First-principles data

compound & case & functional & remark & result \\
\hline
threefold-coordinated Ga with a dangling bond, bonded to two As and one O, near the interface of Al2O3 on the cation-terminated In0.5Ga0.5As(001) surface & 0.5 Å into the In0.5Ga0.5As from interface 1, the upper cation-terminated (001) face of In0.5Ga0.5As against Al2O3, total charge 0, reaction: among the atoms of Ga• + NH3, a step that breaks N-H and forms Ga-H and Al-O & HSE06 + transition-state theory with a kT/h prefactor & one path at one site in one model; a more direct path may be much lower; an end point may not be fully relaxed; not checked against measurements & lg(kf/s⁻¹), ZPE-corrected, at 125 °C -7.0; lg(kf/s⁻¹), ZPE-corrected, at 400 °C 1.3 \\
O vacancy near the interface of SiO2 on Si0.5Ge0.5(001) strained to Si & 0.9 Å into the Si0.5Ge0.5 from interface 1, total charge 0, reaction: among the atoms of Si-Si + NH3, a step that breaks N-H and forms Si-H & r2SCAN + transition-state theory with a kT/h prefactor & one path at one site in one model; a more direct path may be much lower; not checked against measurements & lg(kf/s⁻¹), ZPE-corrected, at 125 °C 10.1; lg(kf/s⁻¹), ZPE-corrected, at 400 °C 11.5; log10 of the reverse-reaction rate per second with zero-point vibrational energy correction, 125 °C 2.9; log10 of the reverse-reaction rate per second with zero-point vibrational energy correction, 400 °C 7.2 \\
oxygen vacancy (V_O) in the vicinity of the SiO2/Si(110) interface & 2.6 Å into the amorphous SiO2 from interface 1, total charge 0, reaction: Si-Si + H2 → Si-H + H-Si & r2SCAN+rVV10 + transition-state theory with a kT/h prefactor & one path at one site in one model; may include a change elsewhere in the stack; not checked against measurements & lg(kf/s⁻¹), ZPE-corrected, at 125 °C -14.8; lg(kf/s⁻¹), ZPE-corrected, at 400 °C -3.3; log10 of the reverse-reaction rate per second with zero-point vibrational energy correction, 125 °C -22.5; log10 of the reverse-reaction rate per second with zero-point vibrational energy correction, 400 °C -7.8 \\
normal Si-O bond close to the 4H-SiC(11-20)/SiO2 interface & 0.2 Å into the 4H-SiC from interface 1, total charge 0, reaction: Si-O + H2 → Si-H + H-O & HISS + transition-state theory with a kT/h prefactor & one path at one site in one model; not checked against measurements & lg(kf/s⁻¹), ZPE-corrected, at 125 °C -31.5; lg(kf/s⁻¹), ZPE-corrected, at 400 °C -13.1; log10 of the reverse-reaction rate per second with zero-point vibrational energy correction, 125 °C -7.1; log10 of the reverse-reaction rate per second with zero-point vibrational energy correction, 400 °C 1.3 \\
regular Al–Sn bond near the a-Al2O3/SnO(001) interface & 0.7 Å into the SnO from interface 1, total charge +1, reaction: Al-H-Sn → Al-Sn + H on a nearby anion & r2SCAN+rVV10 + transition-state theory with a kT/h prefactor & one path at one site in one model; not checked against measurements & lg(kf/s⁻¹), ZPE-corrected, at 125 °C 8.0; lg(kf/s⁻¹), ZPE-corrected, at 400 °C 10.2; log10 of the reverse-reaction rate per second with zero-point vibrational energy correction, 125 °C -4.9; log10 of the reverse-reaction rate per second with zero-point vibrational energy correction, 400 °C 2.6 \\
an As dangling bond (backed by two Ga) near the interface of Al2O3 on As-terminated GaAs(001) & 0.7 Å into the GaAs from interface 1, the upper As-terminated (001) face of GaAs against Al2O3, total charge 0, reaction: As-H → bare As + H on a nearby anion & r2SCAN + transition-state theory with a kT/h prefactor & one path at one site in one model; not checked against measurements & lg(kf/s⁻¹), ZPE-corrected, at 125 °C -5.5; lg(kf/s⁻¹), ZPE-corrected, at 400 °C 2.2 \\
oxygen vacancy (V_O) in the vicinity of the Si4O5N2/Si(001) interface & 0.3 Å into the amorphous Si4O5N2 from interface 1, total charge 0, reaction: Si-Si + H2S → Si-SH + H-Si & r2SCAN+rVV10 + transition-state theory with a kT/h prefactor & one path at one site in one model; not checked against measurements & lg(kf/s⁻¹), ZPE-corrected, at 125 °C -13.0; lg(kf/s⁻¹), ZPE-corrected, at 400 °C -2.2; log10 of the reverse-reaction rate per second with zero-point vibrational energy correction, 125 °C -13.8; log10 of the reverse-reaction rate per second with zero-point vibrational energy correction, 400 °C -2.6 \\